First-principles data

Compound, Space group, System, Theory, Remark, Result, experimental value
TaRh, Pmma, -, r2SCAN, -, density of states N(E) averaged over approximately E_F ± 0.4 eV 0.783 states/eV per atom, -
IrNb8 (001) surface, "Fmmm, no. 69", 13.7 Å film, HSE06, -, electron work function 4.64 eV, -
RuMo2V3, "P4/mmm, no. 123", -, MACE-MPA-0 (machine-learned potential), -, atomic volume 14.3 Å³/atom, -
1T-stannic selenide, -, "molybdenum substitutional on tin, 1 in 9", PET-OMat-S (machine-learned potential), doubtful: it includes the strain energy of another functional's geometry, substitution energy 0.28 eV, -
rocksalt chromium(III) nitride (001) surface, "Fm-3m, no. 225", 18.2 Å film, r2SCAN, not the ground state, average nearest-neighbor distance ⟨d_NN⟩ 2.064 Å; extent of the slab's atomic coordinates along the surface normal 16.75 Å; minimum atomic pair distance r_min 2.007 Å, -
ZnCaGe, "P63/mmc, no. 194", "copper substitutional on zinc, 1 in 8", LDA, -, density of states N(E) averaged over approximately E_F ± 0.4 eV 0.251 states/eV per atom, -
Al2GaPdLa (100) surface, "Imm2, no. 44", 8.6 Å film, HSE06, -, calculated bandgap 0.00 eV, -
TaZrSi (001) surface, "I4/mmm, no. 139", 7.3 Å film, HSE06, "doubtful: the k-mesh, or the interpolation on it, may be too coarse", electron work function 3.03 eV, -
MgCaSb2, -, "(100) slab, about 9 Å thick ({100} on the underlying tetragonal axes)", r2SCAN, -, electron affinity χ 3.61 eV, -
GaCuY2 (110) surface, "P4/mmm, no. 123", 4.9 Å film, mBEEF, doubtful: it includes the strain energy of another functional's geometry, γ_surf 1.07 J/m2, -
ZnHgCd2S4, "Pmm2, no. 25", -, AK13, -, calculated largest energy gap near the Fermi level 2.069 eV; calculated ε(lowest unoccupied) − ε(highest occupied) 2.069 eV, -
TaRhNi2, P4/mmm, -, r2SCAN, -, density of states N(E) averaged over approximately E_F ± 0.4 eV 0.452 states/eV per atom; shear modulus (VRH average) 124.2 GPa; Young's modulus (Voigt–Reuss–Hill average) 320.7 GPa; elastic tensor component C11 386.3 GPa; elastic tensor component C12 212.7 GPa; elastic tensor component C13 184.7 GPa, -
Rh2O3(II)-type gallium sesquioxide (010) surface, -, 7.5 Å film, HSE06, -, electron affinity χ 4.96 eV, Ga2O3 (C2/m): electron affinity = 4 eV (approximate)
AlCe3C, "Pm-3m, no. 221", "zinc substitutional on aluminum, 1 in 8", HSE06, -, density of states N(E) averaged over approximately E_F ± 0.4 eV 0.621 states/eV per atom; DOS spin polarization near E_F 12.01 %; largest single-site spin moment (m_max) 0.883 μB, -
L12 AuCu3, Pm-3m, "In substituting for Au, 1 in 8", PBEsol, -, density of states N(E) averaged over approximately E_F ± 0.4 eV 0.311 states/eV per atom, -
Ba2SiO2S2, "P21/m, no. 11", -, HSE06, -, unit-cell edge length a 6.584 Å; lattice parameter b 6.119 Å; unit-cell edge length c 8.148 Å; volumetric mass density 4.255 g/cm^3; average nearest-neighbor distance ⟨d_NN⟩ 2.094 Å; conventional unit cell angle β 108.5 °, -
CaBaAs2 (11-20) surface, "P-6m2, no. 187", 9.4 Å film, PBEsol, -, γ_surf 0.78 J/m2, -
Pt2MoSeS4Te, "P1, no. 1", -, rev-vdW-DF2, -, atomic volume 21.2 Å³/atom, -
TlHBr2, -, "(100) slab, about 7 Å thick (on the ordered crystal's own axes), with Cl for the outermost Br", BEEF-vdW, -, IP 6.38 eV, -
Co5IrFe2, "I4/mmm, no. 139", "neutral cobalt on the iron site, 32-atom cell", PBEsol+DMFT, -, largest paramagnetic-state d-shell local moment at long times 2.440 μB; largest unscreened (instantaneous) d-shell local moment 2.706 μB, -
Bi4Sb2SeTe8, "Cm, no. 8", "2D form, 1 layer", r2SCAN+D3(BJ), -, E_form -0.17 eV/atom, -
AlIn7P2As6, "Pmm2, no. 25", -, r2SCAN, -, calculated largest energy gap near the Fermi level 0.508 eV; calculated ε(lowest unoccupied) − ε(highest occupied) 0.508 eV, -
CaIrInGa2Al, Pmma, -, optB88-vdW, doubtful: it includes the strain energy of another functional's geometry, E_form -0.48 eV/atom, -
AgAuC4N4, "P2/c, no. 13", "mercury substitutional on silver, 1 in 4", HSE06, -, calculated largest energy gap near the Fermi level 1.825 eV; calculated ε(lowest unoccupied) − ε(highest occupied) 1.508 eV; total spin magnetic moment of the cell 1 μB; largest single-site spin moment (m_max) 0.448 μB, -